Calculated properties

| Formula | Case | Method | Remark | Result |
|---|---|---|---|---|
| Al–I bond scission in AlI* to give Al* and I* on Al-terminated NiAl(100) | - | RPBE//rev-vdW-DF2 | - | activation barrier from the adsorbed reactant 0.56 eV; energy of the transition state relative to the gas-phase reactant -1.99 eV |
| the reaction MoCp2Cl2* → Mo(cyclo[CCHCHCHCH])CpCl2* + H* on Mo(110) precovered with 14.3 Zn per nm² | 1.75 nm² cell | rev-vdW-DF2 | this method missed its lab check on clean surfaces' barriers; the barrier may be too high, as the path starts above the reactants' lowest state | activation barrier from the adsorbed reactant 1.18 eV; energy of the transition state relative to the gas-phase reactant -0.04 eV |
| reaction Co(tmeda)Cl2* → CoCl2* + tmeda* on Si-terminated CoSi2(111) precovered with 6.1 I per nm² | 1.49 nm² cell, tmeda: tetramethylethylenediamine | r2SCAN+rVV10//rev-vdW-DF2 | the same calculation in rev-vdW-DF2 missed its lab check on clean surfaces' barriers; an adsorbed state may be short-lived; the layer rearranges into a higher form than its reference, and a lower one may exist; the search may have missed a lower arrangement of the layer; getting through the layer probably has a higher barrier; the top lies below the separated reactants or products | activation barrier from the adsorbed reactant -0.03 eV |
| elementary step CH<sub>3</sub>CH<sub>2</sub>I* → CH<sub>2</sub>CH<sub>2</sub>I* + H* on CH<sub>2</sub>CHCH<sub>2</sub>-covered Ru(0001) with 2.9 preadsorbed CH<sub>2</sub>CHCH<sub>2</sub> per nm² | 1.02 nm² cell | r2SCAN+rVV10//rev-vdW-DF2 | the same calculation in rev-vdW-DF2 missed its lab check on clean surfaces' barriers | activation barrier from the adsorbed reactant 0.90 eV |
| CH<sub>2</sub>CHC(ads) → CHCHC(ads) + H(ads) on Ti<sub>5</sub>Si<sub>3</sub>(0001) with mixed Si/Ti termination | - | r2SCAN+rVV10//rev-vdW-DF2 | the same calculation in rev-vdW-DF2 missed its lab check; run without spin, with rev-vdW-DF2's change with spin added; the program warned about an electronic state | activation barrier from the adsorbed reactant 0.78 eV |
| reaction AlH<sub>2</sub>Br* → AlHBr* + H* on Al-terminated D023-ZrAl<sub>3</sub>(110) | - | r2SCAN+rVV10//rev-vdW-DF2 | the same calculation in rev-vdW-DF2 missed its lab check | activation barrier from the adsorbed reactant 0.42 eV; energy of the transition state relative to the gas-phase reactant -2.04 eV |
| the reaction Al(CH3CH(CH2)CH3)2Cl* → Al(CH3CH(CH2)CH3)2* + Cl* on Al/Cu-terminated θ-CuAl2(101) | - | optB88-vdW//rev-vdW-DF2 | the same calculation in rev-vdW-DF2 missed its lab check | activation barrier from the adsorbed reactant 0.06 eV; energy of the transition state relative to the gas-phase reactant -1.60 eV |
| SiH<sub>2</sub>I<sub>2</sub>* dissociating to SiHI<sub>2</sub>* + H* on Ni/Si-terminated NiSi(111) at 1.9 Me-amd/nm² | 1.54 nm² cell, Me-amd: N,N'-dimethylacetamidinate | RPBE//rev-vdW-DF2 | a pose with a barely broken bond is lower; an adsorbed state may be short-lived; it may split as it lands; the layer rearranges into a higher form than its reference, and a lower one may exist; the search may have missed a lower arrangement of the layer; getting through the layer probably has a higher barrier; only an estimate, as no saddle converged; the reactant is unbound in this method, so this means little | activation barrier from the adsorbed reactant 0.59 eV |
| the reaction CH3OH* → CH3* + OH* on Rh(211) precovered with 2.8 CH2CHCH2 per nm² | 1.07 nm² cell | rev-vdW-DF2 | this method missed its lab check on clean surfaces' barriers | activation barrier from the adsorbed reactant 1.74 eV; reverse activation barrier from the separately adsorbed products 2.09 eV; energy of the transition state relative to the gas-phase reactant 1.12 eV; energy of the transition state less that on the clean surface, both relative to the gas 0.57 eV |
| SiH<sub>3</sub>N(CH<sub>3</sub>)<sub>2</sub>* splitting into N(CH<sub>3</sub>)<sub>2</sub>* and SiH<sub>3</sub>* on the (112) facet of tetragonal MoSi<sub>2</sub>, Si-terminated, with 2.4 (CH<sub>3</sub>)<sub>3</sub>CN per nm² preadsorbed | 1.65 nm² cell | optB88-vdW//rev-vdW-DF2 | the same calculation in rev-vdW-DF2 missed its lab check on clean surfaces' barriers; DFT didn't follow the whole path | activation barrier from the adsorbed reactant 1.32 eV; energy of the transition state relative to the gas-phase reactant 0.80 eV |
| reaction HfCpCl* → Hf(Cp)* + Cl* on Si-terminated HfSi(210) (axes b < c < a) | - | RPBE//rev-vdW-DF2 | - | activation barrier from the adsorbed reactant 1.10 eV |
| HCO(ads) → CH(ads) + O(ads) on HfN(100) with mixed Hf/N termination | - | rev-vdW-DF2 | this method missed its lab check | activation barrier from the adsorbed reactant 1.30 eV |
| the reaction Ru(chd)(CO)3* → Ru(CO)3* + chd* on Al-terminated RuAl(100) precovered with 1.9 CH3CH(CH2)CH3 per nm² | 1.61 nm² cell, chd: 1,3-cyclohexadiene | RPBE//rev-vdW-DF2 | a lower path may have been missed; DFT didn't follow the whole path; the reactant is unbound in this method, so this means little | activation barrier from the adsorbed reactant 0.70 eV |
| reaction Ir(C2H4)2(Cp)* → Ir(C2H4)(Cp)* + C2H4* on Ir(100) | - | rev-vdW-DF2 | this method missed its lab check | activation barrier from the adsorbed reactant 1.48 eV; energy of the transition state relative to the gas-phase reactant -0.12 eV |
| reaction IrCl* → Ir* + Cl* on Al/Ir-terminated IrAl(110) precovered with 3.9 I per nm² | 1.02 nm² cell | rev-vdW-DF2 | this method missed its lab check on clean surfaces' barriers | activation barrier from the adsorbed reactant 0.53 eV; reverse activation barrier from the separately adsorbed products 0.28 eV; energy of the transition state less that on the clean surface, both relative to the gas 0.20 eV |
| the reaction Al(CH2CHCH2)Cl2* → AlCl2* + CH2CHCH2* on Al-terminated Ni2Al3(10-11) | - | RPBE//rev-vdW-DF2 | - | activation barrier from the adsorbed reactant 0.41 eV; energy of the transition state relative to the gas-phase reactant -1.19 eV |
| *CH<sub>3</sub>C(CH<sub>2</sub>)OH → *CH<sub>3</sub>C(CH<sub>2</sub>)O + *H over Pt(111) | - | r2SCAN+rVV10//rev-vdW-DF2 | the same calculation in rev-vdW-DF2 missed its lab check | activation barrier from the adsorbed reactant 0.63 eV; energy of the transition state relative to the gas-phase reactant -1.19 eV |
| H elimination from adsorbed SiH<sub>3</sub>Cl to adsorbed SiH<sub>2</sub>Cl on Si-terminated IrSi(011) (lattice axes b < a < c) carrying 5.1 F/nm² | 1.57 nm² cell | rev-vdW-DF2 | this method missed its lab check on clean surfaces' barriers; it may split as it lands | activation barrier from the adsorbed reactant 0.08 eV |
| reaction Ti(N(CH3)2)2Cl2* → Ti(N(CH3)2)2Cl* + Cl* on Al-terminated Al3Ti(110) precovered with 17.1 Al per nm² | 1.4 nm² cell | RPBE//rev-vdW-DF2 | the reactant is unbound in this method, so this means little | activation barrier from the adsorbed reactant 0.16 eV |
| the reaction Al(CH3CH(CH2)CH3)(acac)* → Al(CH3CH(CH2)CH3)* + acac* on Al/Cu-terminated η2-CuAl(001) (axes b < c < a) | acac: acetylacetonate | rev-vdW-DF2 | this method missed its lab check | activation barrier from the adsorbed reactant 1.75 eV |